Simulation summary

| Compound | Symmetry | System | Functional | Remark | Result | experiment |
|---|---|---|---|---|---|---|
| CdZn9 | Amm2 | - | DFT-LDA | doubtful: the k-mesh, or the interpolation on it, may be too coarse | mean density of states in a window of roughly ±0.2 eV centred on E_F 0.253 states/eV per atom | - |
| MgTiO3 | P4mm | fixed MgHfO3 cell | GW (G0W0 from PBE) | - | calculated E_g 4.4 eV | unstrained MgTiO3 (R-3): band gap = 3.7 eV (298 K) |
| Bi3SbTe6 | R3m | - | HSE03 | - | calculated E_g^dir 0.554 eV | - |
| ordered CuSnAs0.25P0.75 | P-43m | - | r2SCAN meta-GGA | - | mean density of states in a window of roughly ±0.4 eV centred on E_F 0.272 states/eV per atom | - |
| PbSnTi2O6 | P4/mmm | - | MACE-MPA-0 (machine-learned potential) | - | C44 87.91 GPa; Poisson's ratio from the Hill-averaged bulk and shear moduli 0.295; polycrystalline longitudinal sound velocity 6.545 km/s; transverse acoustic velocity v_T in polycrystalline form 3.530 km/s; θ_D from the mean sound velocity 506.6 K | - |
| ordered Al0.25Ga0.75P | P-43m | - | r2SCAN meta-GGA | - | softest optical mode frequency at q = 0 (negative if unstable) 107.1 cm⁻¹ | - |
| Mn2ZrTiO6 | R3 | -0.75% biaxial strain in the (0001) plane | LAK | - | maximum local spin moment 4.417 μ_B | - |
| NbWMo2S8 | Pmm2 | - | rev-vdW-DF2 | - | volume per atom 18 Å³ per atom | - |
| CaNiOS | Pmmm | - | DFT (PBE) | - | calculated density 3.635 g/cc; average nearest-neighbour interatomic distance 2.197 Å; unit-cell parameter a 3.790 Å; cell length b 3.853 Å; c 4.595 Å; Ni-site bond length averaged over the 4 nearest neighbours 2.096 Å | - |
| In2NSb | P3m1 | - | DFT (PBEsol) | doubtful | mean density of states in a window of roughly ±0.2 eV centred on E_F 0.280 states/eV per atom; average electron speed at the Fermi level 7.710 10⁵ m/s | - |
| As4P3Br3 | - | nanosheet, -1.2% uniaxial strain along the shortest lattice vector | HSE06@PBE | doubtful | VBM depth below vacuum 5.8 eV | - |
| LaBiTi2O6 | P4/mmm | under 8 GPa | DFT (PBE) | - | calculated E_g 0.0 eV | - |
| SnGe7Se5Te3 | Pm | +3% biaxial strain in the (001) plane | rev-vdW-DF2 | - | calculated E_g^dir 0.649 eV | - |
| InCr2Mn3O9 | P63cm | - | PBE+U | - | maximum local spin moment 3.920 μ_B | - |
| IrAuZn2Ge2 | R3m | - | DFT-LDA | doubtful: it includes the strain energy of another functional's geometry | heat of formation -0.1 eV/atom | - |
| KAgMnO2 | Ama2 | - | PBE+U | - | heat of formation -1.3 eV/atom | - |
| K5NaSe3 | P-62m | - | DFT-LDA | - | calculated E_g 1.1 eV | - |
| KBaAu2Al2 | Cm | - | PET-OMat-S (machine-learned potential) | without LO-TO splitting | highest phonon wavenumber at q = 0 (without LO–TO splitting) 250 cm⁻¹ | - |
| LaSc3O6 | P3m1 | - | MACE-MPA-0 (machine-learned potential) | - | C11 202.9 GPa; C12 141.4 GPa; C13 94.64 GPa; C33 167.9 GPa; C44 79.20 GPa | - |
| BiSb | F-43m | - | DFT (PBE) | doubtful: it includes the strain energy of another functional's geometry | energy relative to the P2/m phase 219.2 meV atom⁻¹ | - |
| 1T-Li2MnO2 | - | +1% [0001] uniaxial strain | rigid-ion Morse (force field) | - | softest optical mode frequency at q = 0 (negative if unstable) 209.8 cm⁻¹ | - |
| Tl3AsSe2S | Cm | +1.5% (001) biaxial strain | DFT (PBEsol) | doubtful: the gap is so narrow that the bands may be inverted | directional harmonic mean hole mass ⟨1/m_h*⟩⁻¹ 0.281 m0 | - |
| ordered InP0.75As0.25 | R3m | +2% (0001) biaxial strain | PBE+D3(BJ) | - | total energy per atom referenced to zero strain 8.193 meV atom⁻¹; average of the two in-plane principal stresses (tension taken as positive) 2.391 GPa | - |
| SnC | P63mc | -1.6% [1-100] uniaxial strain | DFT (PBEsol) | - | mean ε_trans 0.354 % | - |
| RbBe2BO3F2 | R32 | ε_biax = -3.6% in the (0001) plane, all other strains zero | DFT (PBEsol) | - | electron effective mass m* 0.54 m0 | - |
| TiF2Cl2 | Cmmm | ε_biax = +1% in the (010) plane, all other strains zero | rev-vdW-DF2 | doubtful | electron effective mass m* 1.52 m0 | - |
| ordered Cd0.5Hg0.5InAlO4 | Pm | -0.8% (001) biaxial strain | DFT (PBE) | - | volume per atom 13 Å³ per atom | - |
| ordered GeSn1.5Si0.5N4 | Pm | -0.75% (100) biaxial strain | r2SCAN meta-GGA | - | largest N–ligand distance in the first coordination shell 2.096 Å; perpendicular strain ε_⊥ along the (100) normal 0.658 % | - |
| TiSi | Cmmm | - | DFT (PBEsol) | - | volume per atom 14 Å³ per atom | - |
| InGaCuO4 | R3m | - | DFT (PBEsol) | - | mean density of states in a window of roughly ±0.2 eV centred on E_F 0.315 states/eV per atom; near-E_F spin polarization -85.38 %; maximum local spin moment 0.614 μ_B | - |
| SnLaSbTe4 | - | nanosheet | DFT (PBE) | - | directional harmonic mean hole mass ⟨1/m_h*⟩⁻¹ 0.292 m0 | - |
| HfVO4 | Pc | -2% (001) biaxial strain | DFT (PBEsol) | - | mean density of states in a window of roughly ±0.4 eV centred on E_F 0.345 states/eV per atom; near-E_F spin polarization 96.47 %; maximum local spin moment 0.744 μ_B; total energy per atom referenced to zero strain 10.14 meV atom⁻¹; average of the two in-plane principal stresses (tension taken as positive) -7.683 GPa | - |